DFT results

Crystal & Space group & Case & Method & Remark & Highest zone-center phonon frequency [cm⁻¹] \\
\hline
Ga3AlBSb5 & Imm2 & - & r2SCAN & without LO-TO splitting & 493 \\
Ta$_2$CrIr & P4/mmm & - & HSE06 & without LO-TO splitting & 298 \\
TiAuZnGa & Pmmm & - & PET-OMat-S (machine-learned potential) & without LO-TO splitting & 248 \\
ZrGaSi2 & I4/mmm & - & r2SCAN & without LO-TO splitting & 287 \\
SrCd$_2$PtPb & I4mm & constrained to the SrMg$_2$PtPb lattice & PBEsol & without LO-TO splitting & 146 \\
Co$_2$Fe & C2/c & under uniaxial strain of -1.2% in the [010] direction & EAM (force field) & without LO-TO splitting & 310 \\
HfMoCu & P4/nmm & - & r2SCAN & without LO-TO splitting & 281 \\
strontium hexafluoroplumbate (SrPbF$_6$) & Fm$\bar{3}$m & constrained to the SrThF$_6$ lattice & PBEsol & without LO-TO splitting & 478 \\